Computed values

crystal & method & remark & position of the highest occupied level relative to the bulk valence band edge [eV] & lowest empty level relative to the bottom of the bulk conduction band [eV] \\
\hline
(112)[1-10] STGB in rutile SnO2 & DFT-r2SCAN & from thin grains and few k-points, so it can be tenths of an eV off & 0.25 & -0.20 \\
the (100) twin boundary in monoclinic HfO2 & DFT-r2SCAN & from thin grains and few k-points, so it can be tenths of an eV off & 0.01 & 0.00 \\
Σ11 (77-1)/(-5-57)[1-10] asymmetric tilt grain boundary in diamond-cubic Ge & DFT-r2SCAN & from thin grains and few k-points, so it can be tenths of an eV off; a lower structure may exist; may depend on the cell's size & -0.17 & -0.11 \\
Σ5 (001) twist grain boundary in diamond-cubic Si & DFT-PBEsol & from thin grains and few k-points, so it can be tenths of an eV off & -0.20 & 0.11 \\
monoclinic ZrO2 with a (012) twin boundary & DFT-PBEsol & from thin grains and few k-points, so it can be tenths of an eV off; the two grains' band edges are offset, which narrows the gap; a lower structure may exist; may depend on the cell's size & -0.10 & 0.06 \\
Σ5 (310)[001] symmetric tilt grain boundary in rock-salt MgO & DFT-PBEsol & from thin grains and few k-points, so it can be tenths of an eV off & 0.01 & -1.10 \\
(201)[010] STGB in rutile TiO2 & DFT-PBEsol & from thin grains and few k-points, so it can be tenths of an eV off; the two grains' band edges are offset, which narrows the gap; may depend on the cell's size & -0.09 & 0.12 \\
(110) TB in β-Ga2O3 & DFT-r2SCAN & from thin grains and few k-points, so it can be tenths of an eV off; a lower structure may exist & 0.16 & -0.03 \\
Σ5 (310)[001] symmetric tilt grain boundary in diamond-cubic C & DFT-PBEsol & from thin grains and few k-points, so it can be tenths of an eV off & -0.36 & -0.40 \\
(01-12) twin boundary in corundum Al2O3 & DFT-PBEsol & from thin grains and few k-points, so it can be tenths of an eV off & 0.06 & -0.22 \\